{"compound": "H interstitial defect in amorphous InGaZnO4, cooling rate = 270 K/ps", "system": "168-atom sample no. 8", "method": "HSE06 (relaxed in HSE06) + transition-state theory with r2SCAN prefactors", "remark": "a learned potential made the glass; the activation energy is too high, to judge by measurements", "activation energy of the defect diffusion coefficient, charge +1, 100–400 °C [eV]": 1.09, "log10 of the pre-exponential factor of the diffusion coefficient in cm²/s, q = +1, from 100 to 400 °C": -1.6}
{"compound": "oxygen vacancy in amorphous Ga–Zn–O (Ga:Zn = 1:5)", "system": "150-atom sample no. 4", "method": "HISS + transition-state theory with r2SCAN prefactors", "remark": "a learned potential made the glass; not checked against measurements; the highest saddle's energy is only estimated", "activation energy of the defect diffusion coefficient, charge +2, 100–400 °C [eV]": 1.68, "log10 of the pre-exponential factor of the diffusion coefficient in cm²/s, q = +2, from 100 to 400 °C": -0.5}
{"compound": "H interstitial in amorphous In-Ga-Zn-O (In:Ga:Zn = 1:2:1)", "system": "171-atom sample no. 4", "method": "r2SCAN + transition-state theory", "remark": "a learned potential made the glass; the activation energy is too high, to judge by measurements", "activation energy of the defect diffusion coefficient, charge +1, 100–400 °C [eV]": 1.46, "log10 of the pre-exponential factor of the diffusion coefficient in cm²/s, q = +1, from 100 to 400 °C": -1.4}
{"compound": "oxygen vacancy in amorphous In–Ga–O (In:Ga = 1:2)", "system": "180-atom sample no. 8", "method": "DD-PBE0 + transition-state theory with r2SCAN prefactors", "remark": "a learned potential made the glass; not checked against measurements; corrected for the glass's own relaxation; a lower path may be missing", "activation energy of the defect diffusion coefficient, charge +2, 100–400 °C [eV]": 2.08, "log10 of the pre-exponential factor of the diffusion coefficient in cm²/s, q = +2, from 100 to 400 °C": -0.3}